DFT results

Within r²SCAN, molybdenum impurity at the CSL Σ9 (114)[1-10] symmetric tilt boundary in fcc rhodium (solute on the Rh site 0.7 Å away from the interface plane, boundary area of 1.23 nm² per solute atom) (remark: this method missed its lab check) is found to have a segregation energy from a substitutional site in bulk Rh (negative if bound) of -0.03 eV.